DFT results

formula, space group, system, method, remark, result
SiCl adlayer on the Si-terminated NiSi2(111) surface, -, surface cell area 1.15 nm², rev-vdW-DF2, not checked against measurements; the surface itself rearranges; at best metastable in rev-vdW-DF2, "coverage-dependent average formation energy per adsorbate, θ = 11.3 nm⁻², relative to SiH4, HCl and H2 in the gas phase -0.66 eV"
monoclinic zirconium dioxide, #14, "diffusion of interstitial chromium, path: the lowest for long-range travel along one line, charge +3", HSE06 hybrid DFT, a rival form or path lies close; not checked against measurements, migration volume (positive if pressure raises the barrier) 4.4 Å3
alpha-germanium telluride, #160, silver replacing germanium, r2SCAN+rVV10 with HSE06 band edges, this method missed its lab check, highest stable charge state 0.00 e; q_min (lowest stable charge state) -1 e
OH-terminated α-cristobalite SiO2(101) with 4.9 single Si-OH groups per nm², -, "band of the torsion of OH bonded to Si (the lower in wavenumber of 2 such; one mode per cell) at the reacting site after the step O-H* + SiPh(OMe)3 → O-SiPh(OMe)2* + MeOH, cell area 1.6 nm²", r2SCAN+rVV10, "not checked against measurements; the product may have lower forms; less sure, as it couples to atoms that were held", "integrated IR absorption intensity per cell, polarised along the surface normal 38 km/mol"
amorphous phase of InGaZnO4 (3 K/ps quench), -, "In atom (bonded to 6 O; 3.44 Å from the defect) at an O vacancy (charge 0; the missing O was bonded to 3 Ga; nearest metals Ga at 1.7 Å, Ga at 1.9 Å, Ga at 2.4 Å, Ga at 2.8 Å and Zn at 3.3 Å)", r2SCAN meta-GGA, not checked against measurements; a learned potential made the glass; with the core hole its sign may differ, initial-state In 1s binding energy relative to the average for indium in the defect-free film -0.18 eV; initial-state In 1s core-level shift (CLS) from the same atom's binding energy in the pristine structure 0.08 eV
"180° domain wall parallel to (21-30) in AlN (wurtzite, P6_3mc)", -, "IDB* with kinks 2.5 u.c. apart, migration step = shift of the existing kinks, -2% biaxial strain ⊥ c", r2SCAN meta-GGA, not checked against measurements, wall energy 305.5 mJ/m²; domain-wall migration barrier per unit area 246.4 mJ/m²; ΔP across the domain wall 288.5 μC/cm²
splitting of surface-bound RhCl into adsorbed rhodium and chlorine atoms on Rh(111), -, -, RPBE//rev-vdW-DF2, this method puts whole depositions too far uphill, ΔE_rxn (species adsorbed separately) 0.07 eV
o-hafnia, #29, "hydrogen in an interstitial position, most stable configuration of each charge state", r2SCAN meta-GGA, not checked against measurements, "relaxation volume ΔV_rel of the +1 charge state, Fermi energy at the valence band edge 1.7 Å3; V_rel (q = +1, EF = CBM) 3.5 Å3; biaxial strain coefficient of the formation energy ((001) plane, tensile strain positive) in charge state +1, Fermi energy at the valence-band maximum -27 meV/%; linear coefficient of E_f(ε) for uniaxial stress in the [100] direction, ε > 0 in tension, charge state +1, εF at the VBM -30 meV/%"
cobalt disilicide, #225, silver replacing silicon, r2SCAN meta-GGA, not checked against measurements, "defect formation energy of dissolved Ag, chemical potentials fixed by bulk Ag and bulk Si 2.79 eV"
hydrogen-covered 4H-SiC(000-1), -, "reaction SiHCl(g) + H* → SiH2Cl* (insertion in a surface bond) at a surface C atom, 0.98 nm² surface cell", r2SCAN+rVV10, -, net charge of the reacting C atom from Bader analysis of the transition state -2.38 e; net charge of the reacting H atom from Bader analysis of the transition state -0.34 e; net charge of the reacting Si atom from Bader analysis of the transition state 1.95 e
gaseous AuCl2, -, name: gold dichloride, binary-encounter-Bethe (BEB) theory on Hartree-Fock orbitals with an ωB97M-V threshold, not checked against measurements; Hartree-Fock's electronic state may differ from DFT's, total electron impact ionisation cross-section at 12 eV 0.138 Å²; total electron impact ionisation cross-section at 15 eV 1.17 Å²; total electron impact ionisation cross-section at 20 eV 3.59 Å²; total electron impact ionisation cross-section at 30 eV 7.10 Å²; total electron impact ionisation cross-section at 50 eV 10.0 Å²; total electron impact ionisation cross-section at 70 eV 10.7 Å²
NiCaGe2, #63, "r2SCAN-relaxed structure, c < a < b", HSE06 hybrid DFT, -, average Fermi velocity 8.34 ×10⁵ m/s